Computed values

formula	space group	theory	bulk modulus [GPa]
Ba2Ru2AsPF2	#74	PET-MAD-S 1.6 (machine-learned potential)	70
Au8In	C2/m	r2SCAN meta-GGA	142
CaNiPN	#129	DFT (PBEsol)	130
Ag2Ga2GeO6	#12	r2SCAN meta-GGA	127
CoNiAg14	#65	DFT (PBEsol)	126
Al2SiSe	#122	HSE06 hybrid DFT	66
HfZrIr6Ge8	Cm	PET-OMat-S (machine-learned potential)	141
Ca3Ag2Ge4	#12	DFT (PBEsol)	60
Na2MgZrSe4	#10	DFT (PBEsol)	44
Ta3Nb5Si6	Amm2	SevenNet-l3i5 (machine-learned potential)	180
Ni3PtSi8	#221	MACE-MPA-0 (machine-learned potential)	145
WPt5	R32	r2SCAN meta-GGA	297
FeCoPd2Mn2Ni2	#10	PET-OMat-S (machine-learned potential)	65
Cu8Li3Zn3	#12	PET-MAD-S 1.6 (machine-learned potential)	96
SrCaCuSb	#119	DFT (PBEsol)	41
Sc2Se2Te	#71	DFT (PBEsol)	45